{"formula": "gaseous Ni(CO)2(SMe2)", "case": "name: dicarbonyl(dimethyl sulfide)nickel", "xc": "ωB97X-D3(BJ)", "zero-point vibrational energy [eV]": 2.557}
{"formula": "fourth transition state in the aqueous cleavage of the B-O bond of B(OH)F-OSi(OH)3 (a cluster model of borosilicate glass) by water", "case": "3 further explicit waters, in pure water, associative path; at this point: B-O breaks", "xc": "ωB97M-V/SMD//B3LYP-D4", "Wiberg index of the scissile B–O bond to the leaving group": 0.32, "IAO net charge q(B) of the central atom [e]": 0.99, "charge of the departing O atom in the intrinsic atomic orbital basis [e]": -0.83}
{"formula": "gas-phase reaction SiH3(NsBu2) + NH3 → SiH2(NH2)(NsBu2) + H2", "xc": "PBE0-D3(BJ)", "remark": "not checked against measurements; the barrier from the reactants' complex may be much higher", "enthalpy of activation at 298 K (one step, relative to separated reactants) [kJ mol⁻¹]": 136.3, "ΔS^‡ of the elementary step at 298 K and 1 bar, vs. separated reactants [J/(mol K)]": -165}
{"formula": "free pair of neutral lithium and titanium atoms", "case": "lowest electronic state found, relative to the separated-atom limit", "xc": "scalar-relativistic r2SCAN", "remark": "not checked against measurements", "pair potential V(r) at r = 0.07 Å [eV]": 8449.0, "pair potential V(r) at r = 0.1 Å [eV]": 5010.1, "pair potential V(r) at r = 0.125 Å [eV]": 3537.8, "pair potential V(r) at r = 0.15 Å [eV]": 2630.9, "pair potential V(r) at r = 0.2 Å [eV]": 1595.3, "pair potential V(r) at r = 0.25 Å [eV]": 1030.0}
{"formula": "the reaction SiCl* → Cl* + Si* on Si-terminated tetragonal MoSi2(112)", "xc": "RPBE//rev-vdW-DF2", "remark": "not checked against measurements; the surface itself rearranges", "reaction energy E_rxn, non-interacting separate adsorbates [eV]": -0.62}
{"formula": "diamond cubic silicon", "case": "Ta at an interstitial site, charge +1, spin 1, about C3v symmetry, nucleus: Ta with 10 Si at 2.44 to 2.81 Å, part of the defect and with the most spin", "xc": "HSE06", "remark": "transition-metal guests' couplings missed their lab check; the ground state is unsure; sensitive to the k-mesh; the orbital term is left out, and may be large; the isotropic part lacks core polarization; in a test radical the isotropic part was over 25% off the all-electron value", "axial component b of the ¹⁸¹Ta hyperfine tensor (A∥ = A_iso + 2b) [MHz]": -12.1}
{"formula": "amorphous HfO2 with 6.7 OH per nm²", "case": "reaction O-H* + HfCp2Me2 → O-Hf(C5H5)2Me* + CH4 (HfCp2Me2 = bis(cyclopentadienyl)dimethylhafnium) at a full inhibitor layer of (dimethylamino)trimethylsilane (bound by SiMe3(NMe2) + H* → SiC3H9* + C2H7N; 2.5 per nm²), less one molecule per cell,, 1.19 nm² cell", "xc": "HSE06-D3(BJ)//r2SCAN+rVV10", "remark": "not checked against measurements; one patch of a glass that a learned potential made", "TS energy relative to separated reactants [eV]": -0.01, "reaction barrier from the adsorbed state [eV]": 1.27, "TS energy on the inhibited surface relative to that on the uninhibited surface, each at its best site [eV]": 0.47, "reaction energy to the adsorbed products, relative to the separated reactants [eV]": -1.89, "ΔE_rxn (separated reactants → separated products) [eV]": -2.17}
{"formula": "(Y,Ce):HfO₂, tetragonal P42/nmc, 12.5% Y plus 6.25% Ce cation-site substitution with compensating vacancies on 3.12% of O sites", "case": "fully relaxed, single Hf₂₆Y₄Ce₂O₆₂ SQS", "xc": "LDA", "remark": "not checked against measurements; the tetragonal cell is distorted, and is tetragonal only on average", "direction-averaged optical permittivity": 5.25}
{"formula": "amorphous oxide with a metal composition of In:Ga:Zn = 4:2:3", "case": "Ga atom (bonded to 4 O; 3.96 Å from the defect) at an O vacancy (charge +2; the missing O was bonded to 2 In, 1 Ga and 1 Zn; nearest metals Ga at 2.1 Å, In at 2.4 Å, In at 2.5 Å, Zn at 2.7 Å and In at 3.0 Å)", "xc": "r²SCAN", "remark": "not checked against measurements; a learned potential made the glass; without the cell's charged background, about 0.2 eV higher per unit of positive charge; with the core hole its sign may differ", "initial-state Ga 1s core-level binding energy shift relative to the Ga average in the defect-free film [eV]": 0.11, "initial-state ΔBE(Ga 1s) vs. the same atom without the defect [eV]": 0.17}
{"formula": "indium gallium zinc oxide", "sg": "R3m", "case": "Zn-site As, ordered structure, +1 charge state, defect concentration 1×10²⁰ cm⁻³, electron-phonon scattering neglected", "xc": "r2SCAN + T-matrix and Boltzmann transport", "remark": "this method missed its lab check on dopants that give free carriers; the defect's scattering is probably a little low; the real, disordered material conducts heat much less well", "mean phonon scattering rate at 0.5 THz due solely to defect-induced IFC changes [ns⁻¹]": 0.071, "mean phonon scattering rate at 1 THz due solely to defect-induced IFC changes [ns⁻¹]": 1.4, "mean phonon scattering rate at 1.5 THz due solely to defect-induced IFC changes [ns⁻¹]": 12, "mean phonon scattering rate at 2 THz due solely to defect-induced IFC changes [ns⁻¹]": 140, "mean phonon scattering rate at 3 THz due solely to defect-induced IFC changes [ns⁻¹]": 66, "mean phonon scattering rate at 4 THz due solely to defect-induced IFC changes [ns⁻¹]": 70}
{"formula": "regular O atom near the interface of amorphous SiO2 on β-Ga2O3(-201)", "case": "3.1 Å into the amorphous SiO2 from interface 2, total charge +1, reaction: O-H → H on another O, sought towards the channel's middle", "xc": "r²SCAN", "remark": "one path at one site in one model; not checked against measurements", "activation barrier in the forward direction [eV]": 0.31, "reverse activation energy [eV]": 0.99, "reaction energy, ΔE [eV]": -0.68}
{"formula": "substitutional N on an O site with added H near the amorphous HfO₂/amorphous InGa₃Zn₂O₈ interface", "case": "at a depth of 6.4 Å in amorphous InGa₃Zn₂O₈ from interface 1", "xc": "r²SCAN", "remark": "one site in one model; includes a wider rearrangement of the stack; its depth differs with its charge; not checked against measurements", "hydrogen binding energy (positive when bound, relative to the free atom) for EF at the top of the valence band of amorphous InGa₃Zn₂O₈ [eV]": 4.48}
{"formula": "gas-phase protolysis Si(CH3)3(N(CH3)2) + CH3OH → Si(CH3)3(OCH3) + HN(CH3)2", "xc": "ωB97M-V//ωB97X-D3(BJ)", "remark": "this method missed its lab check on activation energies", "H(TS) − H(separated reactants) at 298 K on the singlet (S = 0) surface [kJ mol⁻¹]": 70.7}
{"formula": "wurtzite AlN with Be on 4.17% of the cation sites and Ge on 4.17% of the cation sites", "case": "stress-free, one quasi-random Al44Be2Ge2N48 cell", "xc": "r2SCAN+rVV10", "effective number of nearest neighbors of N": 4.0, "average bond length of N [Å]": 1.884}
{"formula": "α-arsenic(III) telluride", "sg": "C2/m", "case": "Cr at an interstitial site", "xc": "r2SCAN+rVV10", "remark": "this charge state isn't settled", "dNN(Cr–As) at q = +3 [Å]": 2.60, "dNN(Cr–Te) at q = +2 [Å]": 2.78, "dNN(Cr–As) at q = -1 [Å]": 2.53}
{"formula": "GeH(CF₃)⁻ + H dissociation channel of electron attachment to an isolated GeH₂(CF₃) molecule", "xc": "B2GP-PLYP-D3(BJ)//ωB97X-D3(BJ)", "remark": "not checked against measurements", "thermochemical reaction threshold ΔE(0 K) [eV]": 0.57}